K5PtAuO2 (space group P4/mmm), neutral K vacancy (14-fold site), 36-atom cell
functional: r2SCAN
net μ_spin per cell: 1.001 μ_B
maximum local spin moment: 0.222 μ_B

Cl₃H₄KMnO₂ (space group P-1), neutral O self-interstitial, calculated in a cell of 44 atoms
functional: r²SCAN+rVV10
net μ_spin per cell: 20 μ_B
maximum local spin moment: 4.410 μ_B

Ba2LaRuO6 (space group R-3), Lu substituting for Ba, 1 in 6
functional: PBEsol
remark: not the ground state
net μ_spin per cell: 8 μ_B
maximum local spin moment: 1.523 μ_B

wolframite-type magnesium wolframate (space group P2/c), substitutional Ti on the W site, sublattice concentration 1/8
functional: r²SCAN+D3(BJ)
net μ_spin per cell: 2 μ_B
maximum local spin moment: 0.788 μ_B

Br₂FY, neutral F vacancy defect in a sheet, calculated in a cell of 36 atoms
functional: r²SCAN+rVV10
net μ_spin per cell: 1 μ_B
maximum local spin moment: 0.076 μ_B

Bi4Si3O12 (space group I-43d), Cu substituting for Si, 1 in 6
functional: LDA+U
remark: doubtful
net μ_spin per cell: 0.478 μ_B
maximum local spin moment: 0.050 μ_B

rutile SnO2 (space group P42/mnm), Au substituting for Sn, 12.5% Au
functional: r²SCAN+rVV10
remark: doubtful
net μ_spin per cell: 0.500 μ_B
maximum local spin moment: 0.210 μ_B

CuGaW2O8 (space group C2/c), N substituting for O (next to 1 Cu and 2 W), 1 in 32
functional: r2SCAN
net μ_spin per cell: 1 μ_B
maximum local spin moment: 0.317 μ_B

Rh2O3(II)-type aluminum(III) oxide, substitutional Zr on the Al site, sublattice concentration 1/16
functional: r²SCAN+rVV10
remark: doubtful: the cell isn't fully relaxed
net μ_spin per cell: 1 μ_B
maximum local spin moment: 0.476 μ_B

chalcopyrite silver indium disulfide (space group I-42d), substitutional Bi on the S site, sublattice concentration 1/16
functional: LDA
net μ_spin per cell: 0.926 μ_B
maximum local spin moment: 0.494 μ_B

Ca8AuBi5 (space group I-4), neutral Bi vacancy (site 1 of 2), 28-atom cell
functional: optB86b-vdW
remark: doubtful
net μ_spin per cell: 0.286 μ_B
maximum local spin moment: 0.013 μ_B

CdCs₄Pb₂Zn (space group C2/m), substitutional Au on the Cd site, sublattice concentration 1/4
functional: rev-vdW-DF2
remark: doubtful: the moment doesn't fit the electron count, so bands are partly filled on this k-mesh
net μ_spin per cell: 0.751 μ_B
maximum local spin moment: 0.125 μ_B

Al₄CO₄ (aluminium tetraoxycarbide) (space group Cmc2₁), substitutional Br on the O site (site 2 of 3), sublattice concentration 1/16
functional: LDA
remark: doubtful: the moment doesn't fit the electron count, so bands are partly filled on this k-mesh
net μ_spin per cell: 0.775 μ_B
maximum local spin moment: 0.059 μ_B

CrLa₂O₆Zn (space group R-3), substitutional Sb on the Zn site, sublattice concentration 1/4
functional: MVS
net μ_spin per cell: 11 μ_B
maximum local spin moment: 2.650 μ_B

CN (space group Pnnm), substitutional Ga on the C site, sublattice concentration 1/32
functional: r2SCAN
net μ_spin per cell: 1 μ_B
maximum local spin moment: 0.158 μ_B

BaP₃Pt₂ (space group P2₁/c), substitutional Co on the Pt site (site 1 of 3), sublattice concentration 1/8
functional: r2SCAN
net μ_spin per cell: 0.999 μ_B
maximum local spin moment: 1.002 μ_B

S₁₀Sn₄Ti (space group P-3m1), substitutional Al on the Sn site (site 2 of 2), sublattice concentration 1/16
functional: rVV10
net μ_spin per cell: 0.997 μ_B
maximum local spin moment: 0.077 μ_B

NiAg2Cu5 (space group R3m), Li substituting for Cu (site 2 of 5), 5% Li
functional: N12
remark: doubtful
net μ_spin per cell: 0.020 μ_B

MgGeAs₂ (magnesium germanium diarsenide) (space group I-42d), substitutional Ta on the Ge site, sublattice concentration 1/8
functional: r2SCAN
net μ_spin per cell: 1 μ_B
maximum local spin moment: 0.487 μ_B

trigonal Fe₃B₇O₁₃Cl boracite, neutral B vacancy defect (site 3 of 3), calculated in a cell of 48 atoms
functional: r²SCAN-L
net μ_spin per cell: 27 μ_B
maximum local spin moment: 3.857 μ_B

HfS₆SnTi (space group P3m1), substitutional vanadium on the Hf site, sublattice concentration 1/4
functional: r²SCAN+D3(BJ)
net μ_spin per cell: 1 μ_B
maximum local spin moment: 1.179 μ_B

BrCl₂IMn₂ (space group Cm), neutral Br-on-I antisite, calculated in a cell of 24 atoms
functional: rVV10
net μ_spin per cell: 0.000 μ_B
maximum local spin moment: 4.479 μ_B

Al₂BeN₄Si (space group I-42m), substitutional Hg on the Al site, sublattice concentration 1/16
functional: PBEsol
net μ_spin per cell: 1 μ_B
maximum local spin moment: 0.113 μ_B

O₆V₂W (space group P4₂/mnm), substitutional Mn on the W site, sublattice concentration 1/4
functional: HSE06
net μ_spin per cell: 17 μ_B
maximum local spin moment: 3.734 μ_B